First-principles data

Mg3Zn3SSe5 (Cm) was studied in LDA, where its conduction-band effective mass equals 0.14 m_0.
LiAlS2 (P3m1) (+1.5% biaxial strain in the (0001) plane) was studied in GW (G₀W₀@PBE), where its calculated minimum direct band gap equals 3.168 eV.